Computed values

Compound, Space group, Case, Theory, Remark, ⁶³Cu quadrupole coupling constant CQ [MHz], η_EFG
monoclinic HfO2, P21/c, "S on O's site next to interstitial Cu, charge +2, spin 1/2, on the O site with 3 Hf at a mean 2.08 Å, about C1 symmetry, nucleus: Cu with 3 O at 1.91 to 1.95 Å, 1 S at 2.25 Å and 2 Hf at 2.60 to 2.61 Å, part of the defect and with the most spin", HSE06, not checked against measurements, 12.2, 0.54
α-Al2O3, R-3c, "Ga on Al's site next to interstitial Cu, charge +3, spin 1, about C1 symmetry, nucleus: Cu with 6 O at 1.90 to 1.92 Å and 1 Al at 2.28 Å, part of the defect and with the most spin", HSE06, not checked against measurements, 4.08, 0.10